Computed values

Crystal, Symmetry, System, Theory, Remark, Result
aqueous equilibrium [MoO3(OH)]⁻ + C6H5NO2 ⇌ [MoO3(C6H4NO2)(H2O)]⁻, -, "ligand, in any protonation state: picolinate", ωB97M-V/SMD//B3LYP-D4 with 12 explicit outer waters, "not checked against measurements, and ωB97M-V/SMD's mean absolute error on binding constants is 1.8 log units", common logarithm of the reaction equilibrium constant at 25 °C 2.4; standard Gibbs free energy change for the reaction at 25 °C -14.0 kJ/mol
isolated slab with 8 metal-atom layers built from bulk ferroelectric Pca21 HfO₂ in the (001) orientation, -, "polar along c, each face carrying 2 H₂O per 26 Å² cell, with 1 H⁺ fewer on the positive face and 1 more on the negative face", HSE06 on r2SCAN+rVV10 geometries, not checked against measurements; sensitive to the arrangement of H; the k-mesh can miss a band edge, "χ (bulk CBM, P⁺ surface) 0.79 eV; electron affinity E_vac − E_C (bulk E_C, surface with negative bound polarization charge) -0.30 eV"
"AlN (wurtzite), Dy content 33.3% of cation sites", -, "0 GPa, one Al₃₂Dy₁₆N₄₈ quasirandom supercell, spatially uniform +P to −P switching through P6_3/mmc", HSE06 on r2SCAN+rVV10 geometries, not checked against measurements, ferroelectric switching energy barrier 221.6 meV per formula unit
0°-aligned BN bilayer undergoing interlayer slip from Ab-Bc to Ab-Ca stacking, -, "in-plane lattice strained -4% along both axes, site letters run upward, cations lowercase and anions uppercase", DFT (LDA), not checked against measurements; the LDA lacks long-range dispersion, interlayer cohesive energy 10.49 meV/Å^2
gas-phase reaction V(NtBu)(OtBu)3 → V(NtBu)(OH)(OtBu)2 + Me2C=CH2, -, -, r2SCAN-D4//PBE0-D3(BJ), not checked against measurements, reaction enthalpy at 298 K 77.6 kJ/mol
amorphous InGaZnO4 with 6.9 OH per nm², -, "Al atom (bonded to O and 2 C, and to O of the surface) of intact adsorbed AlMe2(OiPr), coverage 0.86 per nm²", r2SCAN ΔSCF on r2SCAN+rVV10 geometries, "its lab check passed, but had no case like this; one small patch, and a learned potential made the glass; the surface is metastable, as it has a lower form; its calibration, in a metal, may not carry over; a bond of the surface opens", "Al 2p3/2 BE (vs. E_vac of the adsorbate-free surface, one-point calibration to experiment) 77.68 eV"
β-Si₃N₄, No. 176, "substitutional platinum impurity at the silicon site (Pt_Si), M_tot = 1 μ_B at q = -1, M_tot = 0 μ_B at q = -2", HISS, the spin is unsure; such values missed their lab check, "E(q = -1, R_eq of q = -2) − E(q = -1, R_eq of q = -1) 0.93 eV; Huang–Rhys factor S for relaxation in charge state -1 from the geometry of charge state -2 28; effective phonon energy ħΩ in charge state -1, along the -1/-2 configuration coordinate 27 meV; E(q = -2, R_eq of q = -1) − E(q = -2, R_eq of q = -2) 0.83 eV; Huang–Rhys factor S for relaxation in charge state -2 from the geometry of charge state -1 27; effective phonon energy ħΩ in charge state -2, along the -1/-2 configuration coordinate 24 meV"
"ZrO₂ + 6.25 at.% Lu + 6.25 at.% Nb (cation basis), orthorhombic Pbca, antipolar", -, "relaxed lattice parameters and positions (zero stress), one Zr₂₈Lu₂Nb₂O₆₄ SQS, no configurational averaging", DFT (r2SCAN), not checked against measurements, "min(a_pc, b_pc, c_pc) 5.044 Å; intermediate axis length of the pseudocubic unit cell 5.099 Å; longest pseudocubic axis 5.267 Å"
electron-impact ion-pair formation from gas-phase Ir(OAc)₃ yielding Ir(OAc)₂⁺ and OAc⁻, -, -, PBE0-D3(BJ)//ωB97X-D3(BJ), not checked against measurements, thermochemical threshold at 0 K 8.09 eV
reaction Ni(Me-amd)* → Ni* + Me-amd* on Al/Ni-terminated NiAl(110) precovered with 4.3 CN per nm², -, "0.94 nm² cell, Me-amd: N,N'-dimethylacetamidinate", optB88-vdW//rev-vdW-DF2, "this method puts whole depositions too far uphill; the surface itself rearranges; the layer rearranges into a higher form than its reference, and a lower one may exist; the search may have missed a lower arrangement of the layer", reaction energy with each species adsorbed separately -0.41 eV
α-quartz SiO2(0001) with 9.7 geminal silanols per nm², -, "ordered monolayer of the aminosilane C16H34F3NSi (O-H* + R-SiMe2(NMe2) → O-SiMe2R* + HNMe2, R = 12,12,12-trifluorododecyl), 3.25 molecules per nm², 2 per cell", rev-vdW-DF2, not checked against measurements, energy change per molecule on reaction of the gas with the uncoated surface (negative if energy is released) -0.96 eV; area-normalised energy of reaction between the uncoated substrate and the vapour (negative when exothermic) -3.1 eV/nm²
Al₂Au, No. 225, "nitrogen trapped by the gold vacancy, N adjacent to 4 Al", DFT (r2SCAN), -, partial charge on nitrogen from Bader analysis -2.46 e; Bader atomic volume of nitrogen 19.4 Å³
crystalline LaF₃, P-3c1, etch reaction LaF3(s) + 3 HI(g) → LaI3(g) + 3 HF(g), HSE06-D3(BJ)//r2SCAN+rVV10, only r2SCAN+rVV10 has a lab check's verdict, energy change of the overall reaction per etched atom 4.32 eV
gaseous ICl2, -, name: iodine dichloride, binary-encounter-Bethe (BEB) theory on Hartree-Fock orbitals with an ωB97M-V threshold, not checked against measurements; its ionization threshold is unsure, total ionization cross section at an incident electron energy of 12 eV 0.282 Å²; total ionization cross section at an incident electron energy of 15 eV 1.62 Å²; total ionization cross section at an incident electron energy of 20 eV 4.47 Å²; total ionization cross section at an incident electron energy of 30 eV 7.96 Å²; total ionization cross section at an incident electron energy of 50 eV 10.6 Å²; total ionization cross section at an incident electron energy of 70 eV 10.9 Å²
"In-Ga-Zn oxide (amorphous, 5:1:6 metal atomic ratio)", -, "In atom (bonded to 5 O and 1 H; to 6 O without the defect; 2.24 Å from the defect) at an O vacancy holding one H (charge -1; as H on metal; the missing O was bonded to 4 In; nearest metals In at 1.7 Å, In at 2.2 Å, In at 2.3 Å, In at 2.6 Å and In at 3.7 Å)", DFT (r2SCAN), "such values missed their lab check, which had only other elements; a learned potential made the glass; it may ionize in a larger cell; metals trap two of the electrons, and in HSE06 such forms are almost never as stable as charge +1", ¹¹⁵In nuclear quadrupole coupling constant (C_Q) -173 MHz; EFG asymmetry parameter η 0.85
6R-CaSi2, R-3m, r2SCAN structure, HSE06 + Boltzmann transport with a constant mean free path, the same calculation in r2SCAN missed its lab check; so anisotropic that a polycrystal's value can lie far from the mean, "ordinary low-field Hall coefficient R_H for B ∥ a at 295 K (negative for electrons) 11.4 ×10⁻¹⁰ m³/C; normal Hall coefficient at 295 K in a weak magnetic field parallel to c (negative for n-type conduction) -23.0 ×10⁻¹⁰ m³/C; ordinary Hall coefficient R_0 in the weak-field limit at 295 K, averaged over directions (negative for electron-like carriers) -0.031 ×10⁻¹⁰ m³/C"
GaAs (space group F-43m) doped with 3.4×10²⁰ cm⁻³ Cd occupying 1.56% of the Ga sublattice, -, "periodic dopants in charge state q = 0, undoped lattice parameters from r2SCAN, w/o SOC", LAK on r2SCAN geometries, not checked against measurements, energy difference between the valence band edge and the Fermi level (E_v − E_F) 0.132 eV; depth of E_F below the CB edge 1.492 eV
CuAu-ordered Ga₀.₅Al₀.₅As, -, "substitutional beryllium impurity at the aluminum site (Be_Al), ordered alloy, elemental reference states for all atomic chemical potentials", r2SCAN with HSE06 band edges, not checked against measurements, formation energy with the Fermi level at midgap 0.72 eV; equilibrium charge state for a mid-gap Fermi level -1 e
reaction GaFI₂(g) + e⁻ → GaI₂⁺(g) + F(g) + 2e⁻, -, -, r2SCAN-D4//ωB97X-D3(BJ), not checked against measurements, thermochemical threshold at 0 K 12.49 eV
"GaN (wurtzite), Lu content 8.33% of cation sites", -, "(0001) thin film under +3% biaxial strain, one quasirandom Ga₄₄Lu₄N₄₈ supercell, monodomain state", DFT (r2SCAN), not checked against measurements, elastic modulus C11 282 GPa; elastic modulus C12 94 GPa; elastic modulus C13 92 GPa; elastic modulus C33 287 GPa; elastic modulus C44 95 GPa
aqueous reaction CH3COOH + Al(OH)2(NHAl(OH)2(H2O))(H2O) → Al(OH)2(OC(O)(CH3))(H2O) + Al(OH)2(NH2)(H2O), -, "solutes in molecular (undissociated) form, 1 M in pure water, implicit solvation only", ωB97M-V/SMD//B3LYP-D4, checked against only a few measurements, free energy of reaction ΔG_r (T = 25 °C) -44.5 kJ/mol; Δ_rE (electronic) -41.4 kJ/mol
unsupported (100) nanosheet of 5 cation layers taken from cubic rock-salt AlN (Fm-3m), -, no adsorbates, r2SCAN+rVV10, not checked against measurements, "interlayer separation Δz between cation planes 1 and 2 (plane 1 at the surface, two-face average) 1.980 Å; interlayer separation Δz between cation planes 2 and 3 (plane 1 at the surface, two-face average) 2.023 Å"
gaseous GeMe3(vinyl), -, name: trimethyl(vinyl)germane, ωB97X-D3(BJ), -, q_Hirshfeld(Ge) 0.40 e; Hirshfeld charge on each CH3 ligand -0.10 e; q_Hirshfeld(vinyl) -0.12 e
single manganese adatom on suspended monolayer MoTe₂ (1H polytype) without defects, -, -, r2SCAN+rVV10, not checked against measurements, through-sheet diffusion barrier from the deepest site 2.61 eV